## MgSiPAs [Cc, no. 9]
GGA-PBEsol results
remark: doubtful
static relative permittivity: 12

## BeZn3STe3 [R3m, no. 160]
r²SCAN+D3(BJ)-ATM results
static relative permittivity: 10

## BeMgCd2Te4 [P-42m, no. 111], +1.6% (001) biaxial strain
GGA-PBEsol results
static relative permittivity: 10

## CaZnOS [P6_3mc, no. 186], uniaxial ε_[11-20] = +1.5%, ε⊥ = 0
r2SCAN meta-GGA results
static relative permittivity: 11